First-principles data

Compound  Symmetry  Case  Theory  Volume per atom [Å3/atom]
K2TaNbO6  Cm  -  DFT-PBEsol  12.7
trigonal RuCuF₆  P3̄1c, no. 163  -  SevenNet-0 (machine-learned potential)  13.2
fcc Ar  Fm3̄m, no. 225  -  DFT (LDA)  30.0
rhombohedral GaAl₄P₄As  R3m, no. 160  -  hybrid DFT (HSE06)  20.9
orthorhombic La₂Au₂AlInGa₄  Pmm2, no. 25  -  r²SCAN+rVV10+SOC  21.0
orthorhombic CsNaMgPb  Ama2, no. 40  -  PET-MAD-S 1.6 (machine-learned potential)  42.6
trigonal BaSrMn₄O₈  P3̄1m, no. 162  -  PET-OMat-S (machine-learned potential)  15.8
face-centered cubic Rn  -  started as R-3m  DFT (LDA)  54.8